Calculated properties

TPSS predicts that monoclinic ordered Ta0.5Nb0.5SbO5 (Pm, monoclinic) (+2.4% biaxial strain parallel to (001)) has a calculated band-gap energy of 0.62 eV.